Calculated properties

Sc3CoSi3 (space group C2/m) by DFT (r2SCAN) => elastic shear modulus 83 GPa, E 201 GPa
Cu2CdGeTe4 (space group I-42m), (110)-oriented surface by r2SCAN+rVV10 (remark: may be polar) => specific surface energy 0.53 J/m²
KLiTe (space group P4/nmm) by HSE06 with spin-orbit coupling => calculated band-gap energy 3.01 eV
MnWO4 (space group P2/c) by HSE06, on the structure from r2SCAN+U, of the electrons alone, at long wavelengths => n (HSE06) 2.171, optical birefringence from the HSE06 hybrid functional 0.144 [observed: refractive index 2.22 (huebnerite, at 589 nm), size of the birefringence 0.13 (hübnerite, single crystal, at 589 nm)]
antifluorite Mg2Ge (space group Fm-3m) by hybrid DFT (HSE06) => lattice thermal conductivity along the most conductive direction at 300 K from the Boltzmann transport equation with HSE06 9.49 W/m·K
Cu3O2(BO3) (space group P21/c) by r2SCAN+U => net magnetic moment μ 0.00 μ_B/atom
stannite-type Cu2CdSnTe4 by HSE06+D3 => average volume per atom 28.8 Å³ per atom
Cd3Hf2O7 (space group Cmc21), temperature: 300, mass of: Hf, mass: 91.2 by Boltzmann equation in r2SCAN, with Hf's mass set to 91.2 => Tr(κph)/3 at T = 300 K from the phonon Boltzmann equation at the r2SCAN level, with one atomic species assigned a different mass 2.64 W/m·K, phonon thermal conductivity κph in the highest-κ direction at 300 K, from the Boltzmann equation with r2SCAN and a modified mass for one element 2.75 W/m·K, r2SCAN BTE phonon thermal conductivity κph in the direction of poorest heat conduction at 300 K, with one element assigned a different mass 2.42 W/m·K, κ_lat anisotropy ratio (max/min) at 300 K from the r2SCAN phonon BTE with mass substitution on a single element 1.13, mean phonon thermal conductivity of the isotopically pure crystal at 300 K from the Boltzmann transport equation in r2SCAN, with the mass of one element altered 2.65 W/m·K, average phonon linewidth-to-frequency ratio at 300 K from the r2SCAN Boltzmann transport equation with the mass of one element modified 3.15 %
Cd3Se2S (space group Cc), (13-3) surface by DFT (r2SCAN) => specific surface energy 0.40 J/m²
3C-GeC by r2SCAN with the gap of HSE06, with independent particles => maximum principal index of refraction at λ = 1550 nm 2.63
ScW2Al4 (space group I4/mmm) by Eliashberg theory (on r2SCAN's linear response, with PBEsol's spin-orbit correction) => γ (r2SCAN, with SOC correction if any) 7.85 mJ/(mol K²), anisotropic Eliashberg Tc with the r2SCAN functional (incl. SOC correction, if any) 0.0 K, λep (r2SCAN, with any SOC correction) 0.25, isotropic Eliashberg Tc (r2SCAN, SOC-corrected where applicable) 0.0 K, electron–phonon coupling constant times mean square phonon energy 162.2 meV², logarithmic average phonon frequency ω_log in r2SCAN, including any spin-orbit correction 20.5 meV
Ca3AgSn3 (space group Imm2) by DFT (r2SCAN) => density ρ 4.74 g/cm3, signed distance to the hull of all other phases (positive above) 83 meV/atom, E_coh per atom 3.27 eV atom⁻¹, N(EF) 0.43 per eV per atom